Computed values

- HgZn<sub>5</sub>Se<sub>2</sub>Te<sub>4</sub> in No. 156: PET-MAD-S 1.6 (machine-learned potential) energy of formation -0.57 eV/atom
- Mn<sub>4</sub>FePtPd<sub>4</sub> in No. 99, at the lattice parameters of Mn<sub>4</sub>FePtNi<sub>4</sub>: MACE-MPA-0 (machine-learned potential) bulk modulus 174 GPa